First-principles data

Calculations on NiB7P9 [P3m1] with r²SCAN yield a volumetric mass density of 3.30 g/cm3, a cohesive energy per atom of 5.02 eV atom⁻¹ and a total DOS at the Fermi energy of 0.129 per eV per atom.

Calculations on GdMn2 [Cmcm] with r²SCAN yield a volumetric mass density of 7.39 g/cm3, a cohesive energy per atom of 3.53 eV atom⁻¹ and a total DOS at the Fermi energy of 0.98 per eV per atom.

Calculations on lithium aluminum disulfide [R-3m] with r2SCAN+rVV10 yield a volumetric mass density of 2.59 g/cm3, an E_compound − E_competing phases of 48 meV per atom and a cohesive energy per atom of 4.30 eV atom⁻¹.

With r²SCAN, we obtain for cupric ferrite [C2/c] a volumetric mass density of 5.45 g/cm3, an E_compound − E_competing phases of 27 meV per atom and a cohesive energy per atom of 4.91 eV atom⁻¹. When CuFe2O4 (tetragonal spinel, I41/amd) is measured, the density is 5.35 g/cm³ (slow cooled).

Calculations on aluminum orthotantalate [C2/m] with GGA-PBE yield a volumetric mass density of 6.23 g/cm3, an E_compound − E_competing phases of -30 meV per atom and a cohesive energy per atom of 6.94 eV atom⁻¹. When AlTaO4 (alumotantite, Pbcn) is measured, the density is 7.47 g/cm³.

With r²SCAN, we obtain for Li2TiGeO5 [P-1] a volumetric mass density of 3.81 g/cm3, an E_compound − E_competing phases of 37 meV per atom and a cohesive energy per atom of 5.37 eV atom⁻¹.

With r²SCAN, we obtain for Sc2FeIr4SiB2 [P4/mbm] a volumetric mass density of 12.84 g/cm3, an E_compound − E_competing phases of -17 meV per atom, a cohesive energy per atom of 6.71 eV atom⁻¹ and a total DOS at the Fermi energy of 0.10 per eV per atom.

With r²SCAN, we obtain for Li5CuO4 [P-1] (spin-paired calculation) a volumetric mass density of 3.11 g/cm3 and a cohesive energy per atom of 4.02 eV atom⁻¹.